Calculated properties

monoclinic LaAlGe₂O₇ (space group No. 14) was studied in DFT (r2SCAN), where its formation energy equals -2.66 eV per atom.
Cu3Au-type NiPt₃ was studied in DFT (r2SCAN), where its formation energy equals -0.09 eV per atom.
Within r2SCAN+rVV10, triclinic Ca-Mg-Re-Bi compound Ca₁₆Mg₇ReBi₁₆ (space group No. 1) is found to have a formation energy of -0.79 eV per atom.
Within r2SCAN+rVV10, CsHg (space group P-1) is found to have a formation energy of -0.24 eV per atom.
monoclinic Al₂Te₄O₁₁ (space group No. 14) was studied in r2SCANh, where its formation energy equals -1.72 eV per atom.
Within hybrid DFT (HSE06), trigonal thallium platinum sulfide (TlPt₂S₃) (space group No. 164) is found to have a formation energy of -0.56 eV per atom.
monoclinic vanadium ruthenium phosphide (V₁₅RuP₆₄) (space group No. 5) was studied in DFT (r2SCAN), where its formation energy equals -0.45 eV per atom.
Within DFT (r2SCAN), Ba2Ga2O5 (space group Pbca) is found to have a formation energy of -2.54 eV per atom.